Computed values

## zinc blende gallium bismuthide
PET-OMAD-S (machine-learned potential) results
shear modulus (Hill average): 15.13 GPa
Young's modulus (Hill average): 40.22 GPa
elastic constant C11: 50.71 GPa
elastic constant C12: 33.31 GPa
elastic constant C44: 21.92 GPa
Poisson's ratio (Hill average): 0.329

## rhombohedral Zn4MgO5 (R3m, no. 160)
MACE-MPA-0+D3(BJ) (machine-learned potential) results
shear modulus (Hill average): 41.49 GPa
Young's modulus (Hill average): 113.0 GPa
elastic constant C11: 211.5 GPa
elastic constant C12: 107.1 GPa
elastic constant C13: 90.15 GPa
elastic constant C33: 222.7 GPa

## monoclinic SnPb3 (C2/m, no. 12)
PET-OMAD-S (machine-learned potential) results
remark: doubtful
shear modulus (Hill average): 8.29 GPa
Young's modulus (Hill average): 23.35 GPa
Poisson's ratio (Hill average): 0.408
longitudinal speed of sound in a polycrystal: 2.252 km/s
transverse speed of sound in a polycrystal: 0.886 km/s
elastic Debye temperature: 97.17 K

## monoclinic W2VCN2 (Cm, no. 8)
PET-MAD-S 1.6 (machine-learned potential) results
shear modulus (Hill average): 189.5 GPa
Young's modulus (Hill average): 470.6 GPa

## Mo6SiAs (Pm-3)
MACE-MPA-0 (machine-learned potential) results
shear modulus (Hill average): 73.70 GPa
Young's modulus (Hill average): 202.9 GPa
elastic constant C11: 407.5 GPa
elastic constant C12: 207.9 GPa
elastic constant C44: 60.06 GPa
Poisson's ratio (Hill average): 0.377

## cubic Ge7C (P-43m, no. 215)
DFT (PBEsol) results
shear modulus (Hill average): 48.33 GPa
Young's modulus (Hill average): 119.3 GPa
elastic constant C11: 122.1 GPa
elastic constant C12: 51.39 GPa
elastic constant C44: 59.58 GPa

## rhombohedral In2Cd3O6 (R3m, no. 160)
SevenNet-0 (machine-learned potential) results
shear modulus (Hill average): 24.03 GPa
Young's modulus (Hill average): 67.21 GPa
elastic constant C11: 148.1 GPa
elastic constant C12: 107.2 GPa
elastic constant C13: 80.60 GPa
elastic constant C33: 158.9 GPa

## monoclinic HfCe3O8 (C2/m, no. 12)
MACE-MPA-0+D3(BJ) (machine-learned potential) results
shear modulus (Hill average): 66.44 GPa
Young's modulus (Hill average): 179.2 GPa
Poisson's ratio (Hill average): 0.349
longitudinal speed of sound in a polycrystal: 6.007 km/s
transverse speed of sound in a polycrystal: 2.895 km/s
elastic Debye temperature: 415.4 K

## hexagonal PI3 (phosphorus triiodide) (P63, no. 173)
SevenNet-l3i5+D3(BJ) (machine-learned potential) results
shear modulus (Hill average): 6.13 GPa
Young's modulus (Hill average): 15.34 GPa
elastic constant C11: 19.53 GPa
elastic constant C12: 5.94 GPa
elastic constant C13: 6.52 GPa
elastic constant C33: 15.68 GPa

## rhombohedral TaLaO2Te2 (R-3m, no. 166)
SevenNet-l3i5 (machine-learned potential) results
shear modulus (Hill average): 28.90 GPa
Young's modulus (Hill average): 79.80 GPa
elastic constant C11: 148.0 GPa
elastic constant C12: 88.93 GPa
elastic constant C13: 88.59 GPa
elastic constant C33: 178.2 GPa

## CrMoO6 (P4/mmm)
SevenNet-0 (machine-learned potential) results
shear modulus (Hill average): 79.18 GPa
Young's modulus (Hill average): 202.1 GPa
elastic constant C11: 384.3 GPa
elastic constant C12: 34.50 GPa
elastic constant C13: 39.10 GPa
elastic constant C33: 358.3 GPa

## orthorhombic VTi2TaSi4 (Pmmm, no. 47)
PET-OMat-S (machine-learned potential) results
shear modulus (Hill average): 54.70 GPa
Young's modulus (Hill average): 146.4 GPa

## CaMg2Sb2 (P-3m1), on the lattice of CaMg2Bi2
SevenNet-l3i5+D3(BJ) (machine-learned potential) results
shear modulus (Hill average): 17.51 GPa
Young's modulus (Hill average): 44.76 GPa
elastic constant C11: 58.28 GPa
elastic constant C12: 25.83 GPa
elastic constant C13: 19.67 GPa
elastic constant C33: 55.86 GPa

## cubic TiO2 (titanium dioxide) (Fm-3m, no. 225), in the HfO2 lattice
SevenNet-0 (machine-learned potential) results
shear modulus (Hill average): 48.97 GPa
Young's modulus (Hill average): 131.6 GPa
elastic constant C11: 387.8 GPa
elastic constant C12: 16.05 GPa
elastic constant C44: 10.69 GPa
Poisson's ratio (Hill average): 0.343
measured: unstrained TiO2 (phase not stated): shear modulus = 111 GPa; unstrained TiO2 (rutile, P42/mnm): Young's modulus = 290 GPa, Poisson's ratio = 0.27 (ceramic, fully dense)

## Cd7S3Se2Te2 (Imm2)
SevenNet-l3i5 (machine-learned potential) results
shear modulus (Hill average): 13.94 GPa
Young's modulus (Hill average): 37.86 GPa
Poisson's ratio (Hill average): 0.358
longitudinal speed of sound in a polycrystal: 3.499 km/s
transverse speed of sound in a polycrystal: 1.645 km/s
elastic Debye temperature: 177.7 K

## tetragonal PtCo3Fe4 (P4/mmm, no. 123)
MACE-MPA-0 (machine-learned potential) results
shear modulus (Hill average): 74.14 GPa
Young's modulus (Hill average): 198.4 GPa
elastic constant C11: 273.9 GPa
elastic constant C12: 136.2 GPa
elastic constant C13: 194.0 GPa
elastic constant C33: 245.1 GPa